Calculated properties

[TASK on r²SCAN+rVV10 geometries] hexagonal wurtzite Al0.67Sc0.33N(0001) slab between the Ti-terminated (111) surfaces of two TiN electrodes shorted together, thickness 8 cation planes, minority-cation zigzag chains, B1 TiN at the film's in-plane lattice, abrupt single-domain model, top electrode's interfacial metal atoms all swapped for Nb, P pointing up, toward the top interface (remark: the same calculation in HSE06 missed its lab check; the electrode is strained by up to 5.6%): EC − EF at the interface that the polarisation points away from = 0.93 eV, electron barrier Φe at the interface with positive bound polarization charge = 1.98 eV, depth of the valence-band maximum below the electrode Fermi level (P away from the interface) = 3.09 eV, EF − EV at the interface that the polarisation points towards = 2.04 eV
[TASK on r²SCAN+rVV10 geometries] (001)-oriented polar orthorhombic Hf0.5Zr0.5O2 (space group Pca2_1) between short-circuited oxygen-terminated IrO2(100) electrodes, 8 cation planes thick, ordered alloy, rutile IrO2 strained to fit the film, abrupt single-domain model, polarization counted from cubic fluorite, with 1/2 O removed for each outermost cation at its top interface, polarized away from the top interface (remark: the same calculation in HSE06 missed its lab check): EC − EF at the interface that the polarisation points away from = 2.87 eV, electron barrier Φe at the interface with positive bound polarization charge = 1.89 eV, depth of the valence-band maximum below the electrode Fermi level (P away from the interface) = 2.45 eV, EF − EV at the interface that the polarisation points towards = 3.43 eV
[LDA on r²SCAN+rVV10 geometries] (001)-oriented polar orthorhombic HfO2 (space group Pca2_1) between short-circuited (110)-oriented molybdenum electrodes, 8 cation planes thick, bcc Mo strained to fit the film, abrupt single-domain model, polarization counted from cubic fluorite, with 1/2 O removed for each outermost cation at its top interface, polarized toward the top interface (remark: the same calculation in HSE06 missed its lab check): EC − EF at the interface that the polarisation points away from = 1.42 eV, electron barrier Φe at the interface with positive bound polarization charge = 0.76 eV, depth of the valence-band maximum below the electrode Fermi level (P away from the interface) = 2.85 eV, EF − EV at the interface that the polarisation points towards = 3.50 eV
[PBEsol with a finer k-mesh on r²SCAN+rVV10 geometries] (001)-oriented polar orthorhombic Hf0.5Zr0.5O2 (space group Pca2_1) between short-circuited (110)-oriented molybdenum electrodes, 8 cation layers thick, ordered cation sublattice, bcc Mo matched to the film's in-plane cell, single-domain model with abrupt interfaces, polarization taken relative to cubic fluorite, Ti-substituted first electrode plane at the top interface, polarization pointing away from that interface (remark: the same calculation in HSE06 missed its lab check): EC − EF at the interface that the polarisation points away from = 0.89 eV, electron barrier Φe at the interface with positive bound polarization charge = 1.41 eV, depth of the valence-band maximum below the electrode Fermi level (P away from the interface) = 3.16 eV, EF − EV at the interface that the polarisation points towards = 2.64 eV